Computed values

Task: estimate the CCSD(T)//ωB97X-D3(BJ) result for gaseous TeS2 (name: tellurium disulfide) (remark: spin-contaminated).
Answer: adiabatic electron affinity 2.64 eV

Task: estimate the DFT-r2SCAN result for 4H-SiC (space group P6₃mc) in which N replaces 2.78% of the C atoms (1.3×10²¹ cm⁻³) (ordered neutral h-site dopants, 4 Si neighbors, undoped-host lattice (r2SCAN), site sym. 3m, w/o SOC) (remark: the same calculation in HSE06 missed its lab check; another form is close in energy, and other methods may prefer it).
Answer: optical effective mass along c (undoped host with as many electrons in rigid bands) 0.694 m_e and optical effective mass perpendicular to c (undoped host with as many electrons in rigid bands) 0.376 m_e

Task: estimate the transition-state theory on ωB97M-V//r2SCAN+rVV10 result for tetrakis(tert-butoxo)hafnium adsorbed on amorphous MoO3 with 4.1 OH per nm² (a model of molybdenum's native oxide) (1.46 nm² cell, gas at 10 Pa) (remark: not checked against measurements; one patch of a glass that a learned potential made).
Answer: log10 of the equilibrium fractional coverage by the intact molecule, ignoring reactions (250 °C) -7.0

Q: What does LDA on r2SCAN+rVV10 geometries give for an M-phase (P21/c) ZrO₂ (100) film with 6 layers of metal ions and vacuum on both sides (NH groups replacing surface oxygen one for one, 2 per 28 Å² on each face) (remark: not checked against measurements)?
A: The surface energy (mean of both faces, relative to the crystal and free NH3 and H2O at 0 K) is 2.71 J/m², the energy relative to the bulk monoclinic (P21/c) phase and free NH3 and H2O at 0 K is 779.7 meV per cation and the energy change from the bare film (per O replaced by NH, taking up NH3 and giving off H2O, negative if favorable) is 0.768 eV.

Q: What does HSE06 at r2SCAN's lattice give for an O–C defect pair (Oᵢ–C_Al) in sapphire (aluminum(III) oxide) (charge +1, C1 symmetry, local vibrational mode: the highest of 4, mainly a stretch of O-C) (remark: its lab check passed, but had no case like this)?
A: The harmonic wavenumber is 1185 cm-1.

Q: What does DFT-r2SCAN give for a Ga atom (neighbours O at 1.90, 1.93, 1.93, 1.98 and 2.02 Å; nearest metal Ga at 2.97 Å; 3.43 Å from the defect) at interstitial H (charge 0; as H on metal; nearest metals Zn at 2.0 Å, Ga at 2.1 Å, Ga at 2.6 Å, Ga at 2.9 Å and Ga at 3.2 Å) in a-InGaZnO (In:Ga:Zn = 1:4:1) (remark: a learned potential made the glass; this method's Ga and In couplings were 30 to 70% too small in two measured radicals; the isotropic part lacks core polarization; this form is never the stable one in HSE06)?
A: The isotropic ⁶⁹Ga hyperfine coupling is -15.1 MHz, the principal ⁶⁹Ga hyperfine value (smallest in size) is -14.5 MHz, the principal ⁶⁹Ga hyperfine value (middle in size) is -15.2 MHz and the principal ⁶⁹Ga hyperfine value (largest in size) is -15.6 MHz.

Task: estimate the binary-encounter-Bethe (BEB) theory on Hartree-Fock orbitals with an ωB97M-V threshold result for gaseous PMe3 (name: trimethylphosphine) (remark: not checked against measurements).
Answer: total electron-impact ionization cross section at 10 eV 0.384 Å², total electron-impact ionization cross section at 12 eV 0.884 Å², total electron-impact ionization cross section at 15 eV 1.98 Å², total electron-impact ionization cross section at 20 eV 4.82 Å², total electron-impact ionization cross section at 30 eV 8.90 Å² and total electron-impact ionization cross section at 50 eV 12.1 Å²

Q: What does transition-state theory on optB88-vdW//r2SCAN+rVV10 give for the reaction [C2F3O2]* + HfCp(NMe2)3 → NMe2* + [C2F3O2]Hf(C5H5)(NMe2)2* (HfCp(NMe2)3 = (cyclopentadienyl)tris(dimethylamido)hafnium) at a full inhibitor layer of CF3COOH (bound by CF3COOH → C2O2F3* + ½ H2; 6.1 per nm²) on bare copper(111) (at a gas pressure of 10 Pa, in a 1.48 nm² simulation cell) (remark: not checked against measurements; a surface atom is drawn up, over an unknown barrier; an unconfirmed saddle; its electronic state is in doubt; with estimated vibrations)?
A: The log10 of the reverse rate constant in s⁻¹ (250 °C) is 6.7.

Task: estimate the HSE06 ΔSCF on r2SCAN+rVV10 geometries result for a C atom (in a molecule with no bond to the surface; bonded to 2 H and 2 C; one of 2 alike) of intact adsorbed trimethyl(pyrrolidino)silane on amorphous SiO₂ with 4.1 OH groups/nm² (at a coverage of 0.69/nm²) (remark: its lab check passed, but had no case like this; one small patch, and a learned potential made the glass; the surface is metastable, as it has a lower form; at best metastable, as a reacted form is lower).
Answer: core-level C 1s binding energy (from the vacuum level of the adsorbate-free surface, calibrated to one measured line) 290.17 eV

Q: What does ωB97M-V//ωB97X-D3(BJ) give for gaseous Te(SiMe3) (name: (trimethylsilyl)tellurium)?
A: The Te 5p share of the orbital emptied by vertical ionization is 94 % and the root-mean-square radius of the orbital emptied by vertical ionization is 1.7 Å.

Q: What does r2SCAN+rVV10 give for the reaction NH2(g) + H* → NH3(g) (abstraction by a radical) at a surface N adatom on H-covered AlN(0001)-2×2 with N adatoms (1.00 nm² cell) (remark: the surface has already gained unpaired spins)?
A: The zero-point correction to the adsorption energy before reaction is 0.15 eV.

Q: What does DFT-PBEsol give for the band of the symmetric Si-Cl stretch of Cl bonded to Si (mixed with the motion of the slab's own bonds; Si-Si stretch of Si bonded to two Cl and two Si; one mode per cell) at the reacting site after the step SiCl2(g) → SiCl2* (at the two atoms of one dimer (bare Si and bare Si)) on clean Si(001)-2×1 (2.4 nm² cell) (remark: not checked against measurements; the product may have lower forms; less sure, as it couples to atoms that were held)?
A: The infrared intensity (per cell, field normal to the surface) is 12 km/mol.

Q: What does r2SCAN+rVV10 give for wurtzite Al0.67Sc0.33N with Ca on 2.08% of the cation sites and Ti on 2.08% of the cation sites (stress-free, one quasi-random Al30Sc16TiCaN48 cell)?
A: The effective coordination number of Ti is 4.0, the mean bond length of Ti is 1.947 Å, the effective coordination number of N is 3.8 and the mean bond length of N is 1.951 Å.

Task: estimate the rev-vdW-DF2//r2SCAN+rVV10 result for the reaction N-H* + SiMe3Cl → N-SiMe3* + HCl (SiMe3Cl = chlorotrimethylsilane) on amorphous Si₃N₄ with 4.3×10¹⁴ cm⁻² NH₂ and 4.3×10¹⁴ cm⁻² NH (supercell area of 1.16 nm²) (remark: not checked against measurements; its edge-sharing tetrahedra may be unusually reactive; one patch of a glass that a learned potential made; the slab has a lower form).
Answer: reaction energy (from the separated reactants to the separated products) 0.14 eV

Q: What does PBEsol (partly with r2SCAN force constants) + T-matrix and Boltzmann transport give for Sb on In's site in ZnInGaO4 (space group R3m) (ordered model, charge +2, no free-carrier scattering, 1e20 defects/cm³, averaged over directions) (remark: the same calculation in r2SCAN missed its lab check on dopants that give free carriers; the defect's scattering is probably a little low; the real, disordered material conducts heat much less well; probably a little high, from the phonon mesh)?
A: The reduction of the lattice thermal conductivity at 300 K is 8.8 % and the added thermal resistivity at 300 K is 4.2 m K/kW.

Task: estimate the scalar-relativistic PBE0 result for an isolated Y⁰–Cd⁰ atom pair (lowest-lying state found, unrestricted orbitals) (remark: unlike r2SCAN's).
Answer: net number of unpaired spins (0.8 Å apart) 1

Q: What does r2SCAN with HSE06 band edges give for interstitial Li in cubic La2O3 (space group Ia-3) (in the growth that favours it most, with chemical potentials relative to the elements of 0 eV for Li) (remark: a lower state may be missing; not checked against measurements)?
A: The formation energy with Fermi level at valence band top (charge +1) is -3.63 eV and the formation energy with Fermi level in mid gap is -1.17 eV.

Q: What does optB88-vdW//rev-vdW-DF2 give for the reaction Ru(EtCp)(dmpd)(g) + 14 NH3(g) → Ru(s) + 14 HCN(g) + 24 H2(g) (dmpd: 2,4-dimethylpentadienyl) (remark: this method missed its lab check, putting depositions too far uphill)?
A: The electronic reaction energy is 29.27 eV, the reaction free energy with each gas at 1 bar (200 °C) is 8.98 eV, the reaction free energy with each gas at 1 bar (300 °C) is 5.91 eV and the reaction free energy with each gas at 1 bar (400 °C) is 2.77 eV.

Task: estimate the DFT-r2SCAN result for a free-standing (111) nanofilm (thickness 0.46 nm) of titanium monoaluminide (TiAl) (space group P4/mmm, tetragonal) (orientation relative to the four-atom cell axes, thickness of 2 atomic planes) (remark: not checked against measurements; magnetic here, unlike the bulk, perhaps spuriously).
Answer: excess energy over the bulk crystal (0 K) 0.737 eV/atom and excess energy per nominal surface area (0 K) 1.70 J/m²

Task: estimate the ωB97M-V/SMD//B3LYP-D4 result for the third transition state for Si–Ge bond cleavage in Si(SiH₃)₂(OH)-GeH₃ (SiGe cluster model) by HF in water (3 further explicit waters, etchant at 1 mol/L, associative path; at this point: 2 H transfers).
Answer: intrinsic atomic orbital charge on the central Si 1.11 e and intrinsic atomic orbital charge on the leaving Ge -0.13 e

Task: estimate the DFT-r2SCAN result for an O atom (bonded to 2 In, 1 Ga and 1 Zn; 3.26 Å from the defect) at an O vacancy (charge +2; the missing O was bonded to 1 In and 3 Zn; nearest metals Zn at 2.0 Å, In at 2.3 Å, Zn at 2.4 Å, Zn at 2.5 Å and In at 3.6 Å) in amorphous In-Ga-Zn oxide (In:Ga:Zn = 5:1:6) (remark: such values missed their lab check; a learned potential made the glass).
Answer: quadrupole coupling C_Q of ¹⁷O 2.32 MHz and field-gradient asymmetry η 0.54

Task: estimate the ωB97X-D3(BJ) result for gaseous TaCl4(StBu) (name: (tert-butanethiolato)tetrachlorotantalum).
Answer: Hirshfeld charge on the Ta atom 0.55 e, least positive Hirshfeld charge on one Cl atom -0.15 e, most positive Hirshfeld charge on one Cl atom -0.14 e and Hirshfeld charge on the tert-butanethiolato ligand 0.00 e

Task: estimate the ωB97M-V/SMD//B3LYP-D4 result for the first intermediate in the aqueous cleavage of the Ge-Ge bond of Ge(GeH3)(OH)2-GeH3 (a cluster model of germanium) by water (helped by NH3) (3 further explicit waters, etchant at 1 mol/L, associative path; at this point: adduct).
Answer: Ge-Ge Wiberg bond order (bond to the leaving group) 0.92, intrinsic atomic orbital charge on the central Ge 0.94 e and intrinsic atomic orbital charge on the leaving Ge 0.22 e

Task: estimate the transition-state theory on rev-vdW-DF2//r2SCAN+rVV10 result for the reaction EtI → I* + C2H5* (EtI = iodoethane) on bare Mo(110) (1.12 nm² cell, gas at 10 Pa) (remark: this method missed its lab check on sticking probabilities; a lower path may exist; with estimated vibrations).
Answer: Arrhenius activation energy of the reaction from the adsorbed state (250 °C) 0.05 eV, log10 of the rate constant of the reaction from the adsorbed state in s⁻¹ (250 °C) 11.4, log10 of the reverse rate constant in s⁻¹ (250 °C) -6.9 and log10 of the reaction probability per collision (250 °C) 0.0